Computed values

Within GGA-PBEsol, Pt5Mn (P4/mmm) (remark: not the ground state) is found to have a calculated energy gap of 0.00 eV.
Within HSE, FeCuBi2O6 (R3, #146) (remark: not the ground state; doubtful) is found to have a largest atomic spin magnetic moment of 3.848 μB.
Within r2SCAN+rVV10+SOC, TaCu6Al5 (Cmmm, #65) is found to have a heat of formation of -0.14 eV atom⁻¹.
Within PBEsol+SOC, LaCu (P6_3/mmc, #194) is found to have a near-Fermi-level density of states (DOS, window half-width ≈ 0.2 eV) of 0.985 states/eV per atom.
Within GGA-PBEsol, Y3CoInS7 (P6_3, #173) is found to have a density ρ of 4.590 g/cm^3, an average nearest-neighbor distance of 2.465 Å, a lattice parameter a of 9.466 Å, a lattice parameter c of 6.199 Å and a ⟨dNN⟩ (In site, 4-fold coordination) of 2.422 Å.
BaSrZn2Cl8 (I-4) was studied in LDA (remark: doubtful: it includes the strain energy of another functional's geometry), where its heat of formation equals -2.02 eV atom⁻¹.
Within revTPSS, IrAgCoCu (P3m1) is found to have a net magnetization of 0.61 μ_B/atom.
Within GGA-PBEsol, Pb2ZnOsO6 (I4/m, #87) is found to have a volume per atom of 12.4 A^3/atom.
Within r2SCAN+D3(BJ), Sb8Se9 (R-3m, #166) (under biaxial strain of +2% in the (0001) plane, other dimensions fixed) is found to have an elastic strain energy of 7.515 meV atom⁻¹ and a mean biaxial stress (tension positive) of 2.118 GPa.
Within CHGNet 0.3.0 (machine-learned potential), K2RuF6 (P-3m1, #164) is found to have an elastic tensor component C44 of 3.09 GPa, an isotropic Poisson ratio (VRH) of 0.353, a vL (polycrystal) of 2.869 km/s, a speed of sound (shear waves, polycrystal) of 1.366 km/s and a θD^el of 183.2 K.
CmS2 (P21/m) (+1.6% uniaxial strain along [001], other dimensions held) was studied in HSE, where its largest atomic spin magnetic moment equals 6.774 μB.
Zr4N2O5 (I4cm, #108) (biaxial ε∥ = +2%, (110) plane) was studied in GGA-PBEsol, where its frequency of the lowest Γ-point optical mode (negative values denote imaginary frequencies) equals 108.5 cm^-1, its mean electronic dielectric constant ε∞ equals 6.598 and its direction-averaged n(0) equals 2.569.
Within HSE06+D3(BJ), C2H6Mg (P21/c) (remark: doubtful: it includes the strain energy of another functional's geometry) is found to have a heat of formation of -0.12 eV atom⁻¹.
Within HSE06+D3(BJ), C23H12F3NO6S4 (P-1, #2) is found to have a calculated lowest direct band-gap energy E_dir of 1.801 eV.
Within rMS-RPBEl, FeCoPt4Ni4 (P4mm, #99) (remark: doubtful: it includes the strain energy of another functional's geometry) is found to have a heat of formation of -0.13 eV atom⁻¹.
FeCo4In5 (P4/mmm, #123) was studied in r²SCAN, where its near-Fermi-level density of states (DOS, window half-width ≈ 0.2 eV) equals 0.570 states/eV per atom and its largest atomic spin magnetic moment equals 2.881 μB.